{"formula": "KCl3", "sg": "Pa-3", "xc": "G0W0 from r2SCAN, before the exciton", "calculated fundamental gap from G0W0 without electron–hole interaction [eV]": 5.77}
{"formula": "danburite (CaSi₂B₂O₈)", "xc": "G0W0 from r2SCAN, before the exciton", "calculated fundamental gap from G0W0 without electron–hole interaction [eV]": 9.17}
{"formula": "spinel zinc gallate", "sg": "Fd3̄m", "xc": "G0W0 from r2SCAN, before the exciton", "calculated fundamental gap from G0W0 without electron–hole interaction [eV]": 4.98}
{"formula": "GaTl₃S₃", "sg": "P1̄", "xc": "G0W0 from r2SCAN, before the exciton", "calculated fundamental gap from G0W0 without electron–hole interaction [eV]": 2.05}
{"formula": "BiTlO₂", "sg": "P2/c", "xc": "G0W0 from r2SCAN, before the exciton", "calculated fundamental gap from G0W0 without electron–hole interaction [eV]": 2.02}
{"formula": "YKO₂", "sg": "R3̄m", "xc": "G0W0 from r2SCAN, before the exciton", "calculated fundamental gap from G0W0 without electron–hole interaction [eV]": 6.51}
{"formula": "Mg3BN3", "sg": "P63/mmc", "xc": "G0W0 from r2SCAN, before the exciton", "calculated fundamental gap from G0W0 without electron–hole interaction [eV]": 3.29}